DFT results

With LDA on r2SCAN+rVV10 geometries, we obtain for a shorted capacitor of polar (Pca21) Hf0.5Zr0.5O2 (001) between Ti-ended TiN(111) electrodes (8 cation planes thick, ordered alloy, rock-salt TiN strained to fit the film, abrupt single-domain model, polarization counted from cubic fluorite, with Sc in place of all the outermost cations and 1/2 O removed for each outermost cation at its top interface, polarized away from the top interface) (remark: not checked against measurements; the film became distorted at an interface) an out-of-plane electric field in the film (negative if it opposes the polarization) of -8.4 MV/cm.